Formula & Space group & System & Method & Result & measured \\
\hline
ordered GeSe0.5Te0.5 & R3m, rhombohedral & (0001) biaxial strain, ε = +1% & r²SCAN+rVV10 & energy relative to the unstrained cell 1.351 meV/atom; mean in-plane stress, positive in tension 0.846 GPa & - \\
Hf4W & I4/m & - & PBEsol & elastic constant C33 222.4 GPa; elastic constant C44 61.12 GPa; Poisson's ratio (Hill average) 0.311; longitudinal speed of sound in a polycrystal 3.570 km/s; transverse speed of sound in a polycrystal 1.869 km/s; elastic Debye temperature 228.5 K & - \\
B2 CoFe & Pm-3m & - & vdW-DF2 & density of states within about 0.4 eV of the Fermi level 0.979 states/eV per atom; spin polarisation near the Fermi level -69.36 %; largest spin moment on one atom 2.718 μB & ordered moment 2.8 μB (for Fe, ordered alloy, approximate, neutron diffraction and magnetization) \\
CaBi2HfO6 & R3, rhombohedral & under 6 GPa & WC & calculated smallest direct gap 3.183 eV & - \\
ordered Rb0.5K0.5CaP & P4mm, tetragonal & - & PBEsol on HSE06 bands+SOC & electron mobility at 300 K (mean over directions) 82.43 cm²/(V s); electron mobility at 300 K (in the basal plane) 86.00 cm²/(V s); electron mobility at 300 K (along c) 75.29 cm²/(V s) & - \\
Cd3SnSe4 & I-42m, tetragonal & uniaxially strained by +2% along [100] & PBEsol & energy relative to the unstrained cell 0.640 meV/atom; uniaxial stress, positive in tension 0.351 GPa & - \\
Ca2P & I41/amd & - & r²SCAN+SOC & formation energy -0.99 eV per atom & - \\
Hf2IrAl3 & R-3m, rhombohedral & - & MACE-MPA-0 (machine-learned potential) & bulk modulus 149 GPa & - \\